First-principles data

compound & functional & remark & enthalpic barrier at 298 K from infinitely separated reactants along the doublet reaction path [kJ/mol] \\
\hline
the gas-phase abstraction SiH(N(CH3)2)3 + NH2 → Si(N(CH3)2)3 + NH3 & PW6B95-D3(BJ)//ωB97X-D3(BJ) & the same calculation in ωB97M-V missed its lab check on activation energies & 2.2 \\